Computed values

Task: estimate the r²SCAN result for Ca₃CoIrO₆ (R-3c, #167).
Answer: magnetization M 0.00 μ_B/atom